Calculated properties

crystal; system; theory; remark; log10 of the rate constant in s⁻¹ from the adsorbed state at 800 °C; log10 of the rate constant in s⁻¹ from the adsorbed state at 1000 °C
2×2 adatom structure of clean Si(111); "reaction Si3H8(g) → Si3H7* + H* (dissociative adsorption; Si3H7 goes to the Si rest atom and H to the Si adatom) at an adatom and the nearest rest atom (bare Si and bare Si), 1.54 nm² slab cell"; transition-state theory on HSE06-D3(BJ)//r2SCAN+rVV10; "r2SCAN+rVV10 missed its lab check on barriers; a lower path may exist"; 9.1; 9.5